DFT results

When cyclo[C(CC)CCHCHCH]* on Al/Co-terminated CoAl(110) is calculated with RPBE//rev-vdW-DF2 (remark: the same calculation in rev-vdW-DF2 missed its lab check), the formation energy with CH4(g) and H2(g) as reference states is 10.74 eV.
When the gas-phase reaction InEt2(hmds) + HF → InEt2F + SiMe3(NHSiMe3) (hmds: bis(trimethylsilyl)amido) is calculated with CCSD(T)//PBE0-D3(BJ) (remark: not checked against measurements), the reaction enthalpy ΔHr at T = 298 K is -34.3 kJ mol⁻¹.